Compound  Symmetry  Case  Theory  Remark  Result  experiment
Th2CuAgP2O2  P-4m2  -  TPSS  -  reflectance R at λ = 589 nm 45.39 %; RI at 589 nm 4.455; absorption index k at 589 nm 1.696; RI at 193 nm 2.185; absorption index k at 193 nm 1.775  -
ZrTaNbN  P4mm  1 + 1 superlattice  r²SCAN  -  reflectance R at λ = 589 nm 56.37 %; RI at 589 nm 2.500; absorption index k at 589 nm 3.267; RI at 193 nm 1.676; absorption index k at 193 nm 2.495  -
Cu4Ge2TeSSe4  Cm  2 + 2 superlattice  HSE06  -  reflectance R at λ = 589 nm 36.20 %; RI at 589 nm 3.553; absorption index k at 589 nm 1.243; RI at 193 nm 2.265; absorption index k at 193 nm 1.482  -
TaRhCoCd  I-4m2  -  MS-B86bl  -  reflectance R at λ = 589 nm 58.32 %; RI at 589 nm 3.893; absorption index k at 589 nm 3.663; RI at 193 nm 1.144; absorption index k at 193 nm 2.158  -
TaNbPd  P4/nbm  2 + 2 superlattice  r²SCAN  -  reflectance R at λ = 589 nm 61.80 %; RI at 589 nm 3.112; absorption index k at 589 nm 3.960; RI at 193 nm 1.357; absorption index k at 193 nm 2.180  -
Pt2Mg3Ag3  R-3m  1 + 1 superlattice  PBEsol  -  reflectance R at λ = 589 nm 60.35 %; RI at 589 nm 2.157; absorption index k at 589 nm 3.434; absorption index k at 193 nm 1.481  -
Ni2Pd2Si  Cmmm  3 + 3 superlattice  PBEsol  -  reflectance R at λ = 589 nm 57.64 %; RI at 589 nm 2.535; absorption index k at 589 nm 3.383; RI at 193 nm 1.267; absorption index k at 193 nm 1.725  -
IrSn2  Fm-3m  -  PBEsol  -  reflectance R at λ = 589 nm 50.97 %; RI at 589 nm 2.373; absorption index k at 589 nm 2.825; RI at 193 nm 1.356; absorption index k at 193 nm 2.654  -
ZrTiTe2  P-6m2  1 + 1 superlattice  LDA  -  reflectance R at λ = 589 nm 43.46 %; RI at 589 nm 3.317; absorption index k at 589 nm 2.198; RI at 193 nm 1.654; absorption index k at 193 nm 2.253  -
MnFeCo2Ge2  Pmc2_1  1 + 1 superlattice  v2-sregTM  -  reflectance R at λ = 589 nm 55.81 %; RI at 589 nm 3.158; absorption index k at 589 nm 3.361; RI at 193 nm 1.802; absorption index k at 193 nm 2.204  -
W3Pb  Pm-3n  -  AM05  -  reflectance R at λ = 589 nm 55.99 %; RI at 589 nm 4.479; absorption index k at 589 nm 3.269; RI at 193 nm 1.855; absorption index k at 193 nm 2.402  -
cubic Laves phase NbCr2  -  -  revTPSS  -  reflectance R at λ = 589 nm 65.71 %; RI at 589 nm 4.872; absorption index k at 589 nm 4.729; RI at 193 nm 0.890; absorption index k at 193 nm 2.846  -
TaNb2WGa2  P4mm  1 + 1 superlattice  OFR2  -  reflectance R at λ = 589 nm 53.43 %; RI at 589 nm 3.862; absorption index k at 589 nm 3.087; RI at 193 nm 1.755; absorption index k at 193 nm 2.940  -
Ta2RhAuCo2Cd2  P-4m2  1 + 1 superlattice  r²SCAN  doubtful  reflectance R at λ = 589 nm 55.41 %; RI at 589 nm 4.017; absorption index k at 589 nm 3.296; RI at 193 nm 1.563; absorption index k at 193 nm 2.065  -
XA-type Fe2CoSi  -  -  r²SCAN  -  reflectance R at λ = 589 nm 63.47 %; RI at 589 nm 3.825; absorption index k at 589 nm 4.314; RI at 193 nm 2.189; absorption index k at 193 nm 1.827  -
LaCePt8  P4/mmm  1 + 1 superlattice  LDA  -  reflectance R at λ = 589 nm 59.07 %; absorption index k at 589 nm 3.747; RI at 193 nm 1.295; absorption index k at 193 nm 1.952  -
CrAs2  P63/mmc  -  TASK  -  reflectance R at λ = 589 nm 46.29 %; RI at 589 nm 4.511; absorption index k at 589 nm 1.795; RI at 193 nm 1.350; absorption index k at 193 nm 2.787  -
ordered Ba0.5Sr0.5MgSi  P4mm  -  PBEsol  -  reflectance R at λ = 589 nm 54.87 %; RI at 589 nm 4.370; absorption index k at 589 nm 3.146; RI at 193 nm 0.662; absorption index k at 193 nm 1.781  -
BaAg2  P6/mmm  -  r²SCAN  -  reflectance R at λ = 589 nm 60.32 %; RI at 589 nm 1.699; absorption index k at 589 nm 3.137; absorption index k at 193 nm 1.308  -
tetragonal BaTiO3  P4mm  -  r²SCAN  -  reflectance R at λ = 589 nm 19.00 %; RI at 589 nm 2.545; absorption index k at 589 nm 0.000; RI at 193 nm 1.893; absorption index k at 193 nm 0.747  refractive index 2.365 (at 546 nm)
ZrNb2N  P4/nmm  -  AM05  -  reflectance R at λ = 589 nm 60.20 %; RI at 589 nm 2.708; absorption index k at 589 nm 3.669; RI at 193 nm 1.519; absorption index k at 193 nm 2.265  -
SrAuAs  P6_3/mmc  -  mBJ  -  reflectance R at λ = 589 nm 39.39 %; RI at 589 nm 4.172; absorption index k at 589 nm 0.887; RI at 193 nm 1.577; absorption index k at 193 nm 1.547  -
Mo4Rh2CoNi  Pmm2  1 + 1 superlattice  r²SCAN  -  reflectance R at λ = 589 nm 62.22 %; RI at 589 nm 4.651; absorption index k at 589 nm 4.160; RI at 193 nm 1.033; absorption index k at 193 nm 2.745  -
Zr2Ti2Mn3Rh  P4mm  2 + 2 superlattice  PBEsol  doubtful  reflectance R at λ = 589 nm 60.05 %; RI at 193 nm 0.898; absorption index k at 193 nm 2.631  -
ordered Cd0.5Hg0.5SnSe  Pccm  1 + 1 superlattice  r²SCAN  -  reflectance R at λ = 589 nm 52.17 %; absorption index k at 589 nm 2.971; RI at 193 nm 0.754; absorption index k at 193 nm 1.613  -
ordered Hg0.75Zn0.25Se0.25S0.25Te0.5  P3m1  1 + 1 superlattice  WC  -  reflectance R at λ = 589 nm 32.52 %; RI at 589 nm 3.461; absorption index k at 589 nm 0.785; RI at 193 nm 1.630; absorption index k at 193 nm 2.048  -
TaVPd  P4mm  1 + 1 superlattice  LDA  -  reflectance R at λ = 589 nm 56.35 %; absorption index k at 589 nm 3.434; RI at 193 nm 1.059; absorption index k at 193 nm 2.260  -
ordered Sr2Ag2As0.5P0.5Bi  P3m1  1 + 1 superlattice  r²SCAN  -  reflectance R at λ = 589 nm 44.07 %; RI at 589 nm 4.663; absorption index k at 589 nm 1.131; RI at 193 nm 1.484; absorption index k at 193 nm 1.662  -
HgCu2SbS4  I-42m  -  MN12-L  -  reflectance R at λ = 589 nm 31.92 %; RI at 589 nm 3.187; absorption index k at 589 nm 1.092; RI at 193 nm 2.050; absorption index k at 193 nm 1.794  -
tetragonal FeSi2  -  -  LDA  -  reflectance R at λ = 589 nm 44.31 %; RI at 589 nm 3.966; absorption index k at 589 nm 1.956; RI at 193 nm 2.410; absorption index k at 193 nm 2.745  FeSi2 (β, Cmce): refractive index 5.6
SrGeO3  Pm-3m  -  PBEsol  -  reflectance R at λ = 589 nm 14.20 %; RI at 589 nm 2.179; absorption index k at 589 nm 0.229; RI at 193 nm 2.488; absorption index k at 193 nm 0.562  -
ordered Cd0.5Hg0.5O  Pmma  1 + 1 superlattice  r2SCAN+D3(BJ)  -  reflectance R at λ = 589 nm 26.04 %; RI at 589 nm 2.905; absorption index k at 589 nm 0.680; RI at 193 nm 1.735; absorption index k at 193 nm 0.945  -